WSSe, sheet, -2% biaxial strain in its plane by PBE+SOC (remark: doubtful) => electron affinity 3.36 eV
GeSe, sheet by GGA-PBEsol => electron affinity 3.42 eV
SbBiSeTe$_2$, sheet by GGA-PBEsol (remark: doubtful) => electron affinity 4.46 eV
WSe$_2$, sheet by HSE03 => electron affinity 3.37 eV
Hf$_3$S$_4$Se$_2$, sheet, biaxially strained in plane by -0.75% by WC (remark: doubtful) => electron affinity 5.01 eV
GeTiO$_3$, sheet by PBEsol+U (remark: doubtful) => electron affinity 3.77 eV
HfSnSiGeTe$_8$, sheet by r²SCAN (remark: doubtful) => electron affinity 4.69 eV
WMoSe$_4$, sheet, in-plane uniaxial ε = +2.25%, ⊥ shortest lattice translation, other dimensions kept constant by WC => electron affinity 3.95 eV
InGaSe$_2$, sheet by revPBE (remark: doubtful) => electron affinity 4.54 eV
BiSbTe$_3$, sheet by GGA-PBEsol => electron affinity 4.37 eV
Cd$_2$PCl, sheet, +0.8% in-plane uniaxial strain perpendicular to the shortest lattice vector by HSEsol (remark: doubtful) => electron affinity 4.37 eV
MoSeTe, sheet by GGA-PBE (remark: doubtful) => electron affinity 3.53 eV
Ge$_2$SeTe, sheet by rev-vdW-DF2 => electron affinity 3.86 eV
BiSc5Se2Te7, sheet by GGA-PBEsol (remark: doubtful) => electron affinity 5.00 eV
HfTiSe$_4$, sheet, uniaxial ε = +2% along the shortest lattice translation by r²SCAN => electron affinity 5.40 eV
InSbSTe$_2$, sheet by HSE03 (remark: doubtful) => electron affinity 5.08 eV